Crystal  Symmetry  System  Functional  Remark  Result
Ti2AgAl3(010) surface  #65  18.6 Å thick layer  r2SCAN+SOC  -  electron work function 4.22 eV
Ga6Al2N7P  #156  -  r2SCAN meta-GGA  -  unit-cell edge length a 6.466 Å; cell parameter along the c axis 21.36 Å
L10 NbIr(101) surface  -  6.9 Å thick layer  r2SCAN+SOC  doubtful: the cells may differ in a second way, such as a distortion that only some of them made, so their differences needn't come from the stated change  electron work function 4.43 eV
Sr4TiCoO8  Cmmm  S substituting for O (next to 1 Co), 1 in 16  HSE06 hybrid DFT  -  calculated largest gap near E_F 2.041 eV; calculated electronic gap between occupied and empty levels 2.041 eV; net spin magnetic moment per cell 2 μ_B; highest spin magnetic moment among all atomic sites 1.020 μ_B